Calculated properties

HSE03 gives the Ti-Ta-Nb-Al compound TiTaNbAl (space group #216) (constrained to the TiTaMoAl lattice) a N(E) within ~0.2 eV of EF of 0.672 states/eV per atom and an average band velocity magnitude at EF of 4.196 10⁵ m/s.
DFT-LDA predicts that CoSbS (space group Pmn21) (on the lattice of CoAsS) has a N(E) within ~0.2 eV of EF of 0.133 states/eV per atom.
r2SCAN meta-GGA gives the Co-Pt-Ni compound Co2PtNi2 (space group #12) a N(E) within ~0.2 eV of EF of 0.911 states/eV per atom, a spin polarization P close to the Fermi level of -70.26 % and a max. atomic spin moment ms of 2.065 μ_B.
DFT (PBEsol) gives Ca2Rh2Zn (space group Immm) a N(E) within ~0.2 eV of EF of 0.608 states/eV per atom, a GH of 31.07 GPa, a Hill-averaged Young's modulus of 82.86 GPa, a Hill-averaged Poisson ratio of 0.334, a longitudinal wave speed cL in a polycrystal of 4.573 km/s and a transverse elastic wave velocity in the polycrystal of 2.285 km/s.
TPSS gives Zr3Ag (space group Pm-3n) a N(E) within ~0.2 eV of EF of 1.325 states/eV per atom.
rMGGAC gives NiGe (space group P213) a N(E) within ~0.2 eV of EF of 0.384 states/eV per atom.
HSE06 hybrid DFT gives hafnium nickel silicide (HfNi2Si2) (space group #139) (P = 5 GPa) a N(E) within ~0.2 eV of EF of 0.332 states/eV per atom.
r2SCAN meta-GGA predicts that the Mg-Li-Ni compound Mg2LiNi (space group #123) (constrained to the Mg2PdNi lattice) has a N(E) within ~0.2 eV of EF of 0.455 states/eV per atom, a max. atomic spin moment ms of 0.000 μ_B, a Drude plasma energy ħω_p averaged over directions of 6.223 eV, an intraband plasma frequency ωp (E ∥ ab) of 6.451 eV, a c-axis Drude plasma frequency of 5.740 eV and a directionally averaged resistivity–mean free path product of 9.385 10⁻¹⁶ Ω m².
DFT-LDA gives C49 ZrSi2 a N(E) within ~0.2 eV of EF of 0.250 states/eV per atom.
PBEsol+SOC predicts that ZrVSi (space group P4/nmm) has a N(E) within ~0.2 eV of EF of 0.494 states/eV per atom.
DFT (PBEsol) gives the Pd-In compound PdIn2 (space group #129) a N(E) within ~0.2 eV of EF of 0.257 states/eV per atom, a Drude plasma energy ħω_p averaged over directions of 5.944 eV, an intraband plasma frequency ωp (E ∥ ab) of 6.766 eV, a c-axis Drude plasma frequency of 3.800 eV, a directionally averaged resistivity–mean free path product of 14.88 10⁻¹⁶ Ω m² and a ρλ figure of merit for basal-plane transport of 11.89 10⁻¹⁶ Ω m².
optPBE-vdW predicts that ZrNbP2 (space group R3m) has a N(E) within ~0.2 eV of EF of 0.625 states/eV per atom and an average band velocity magnitude at EF of 3.763 10⁵ m/s.
r2SCAN+SOC predicts that the Pt-Cu compound PtCu (space group #221) has a N(E) within ~0.2 eV of EF of 1.095 states/eV per atom.
HSE06 hybrid DFT predicts that HfV2WN4 (space group Pmm2) has a N(E) within ~0.2 eV of EF of 0.133 states/eV per atom.
rSCAN gives the Ta-Cr-Mn compound TaCr2Mn (space group #216) (-1.2% equibiaxial strain in (111)) a N(E) within ~0.2 eV of EF of 0.511 states/eV per atom and an average band velocity magnitude at EF of 2.560 10⁵ m/s.
HSE06 hybrid DFT predicts that Nb2CN (space group #36) has a N(E) within ~0.2 eV of EF of 0.408 states/eV per atom.
DFT-LDA predicts that the Nb-Pd-Ga compound Nb6PdGa (space group #200) has a N(E) within ~0.2 eV of EF of 1.542 states/eV per atom.
r2SCAN meta-GGA gives the Y-Zr-Ir-Al compound YZrIr2Al (space group #119) (-1.2% uniaxial strain parallel to [001]) a N(E) within ~0.2 eV of EF of 0.738 states/eV per atom, a strain energy of 1.215 meV atom⁻¹ and a σ (uniaxial, tension positive) of -1.674 GPa.
OFR2 predicts that the Ti-Co-Ni-Al compound TiCoNiAl (space group #216) has a N(E) within ~0.2 eV of EF of 0.681 states/eV per atom, an average band velocity magnitude at EF of 2.569 10⁵ m/s, a spin polarization P close to the Fermi level of -5.74 % and a max. atomic spin moment ms of 1.078 μ_B.
DFT-LDA gives BaAgSnSb (space group Cmcm) a N(E) within ~0.2 eV of EF of 0.378 states/eV per atom.
r2SCAN meta-GGA predicts that WAl4 (space group I4/m) has a N(E) within ~0.2 eV of EF of 0.469 states/eV per atom, a Drude plasma energy ħω_p averaged over directions of 3.451 eV, an intraband plasma frequency ωp (E ∥ ab) of 3.385 eV, a c-axis Drude plasma frequency of 3.580 eV, a directionally averaged resistivity–mean free path product of 17.08 10⁻¹⁶ Ω m² and a ρλ figure of merit for basal-plane transport of 17.18 10⁻¹⁶ Ω m².
DFT (PBEsol) predicts that PdAu2In (space group P4/mmm) has a N(E) within ~0.2 eV of EF of 0.444 states/eV per atom, an average band velocity magnitude at EF of 6.830 10⁵ m/s, a GH of 30.26 GPa, a Hill-averaged Young's modulus of 85.25 GPa, a C11 of 181.8 GPa and a C12 of 145.1 GPa.
WC gives rhodium germanide (Rh3Ge2) (space group #164) a N(E) within ~0.2 eV of EF of 0.276 states/eV per atom.
HSE06 hybrid DFT gives the Rh-Ru-Al compound RhRuAl2 (space group #225) a N(E) within ~0.2 eV of EF of 0.198 states/eV per atom and an average band velocity magnitude at EF of 11.46 10⁵ m/s.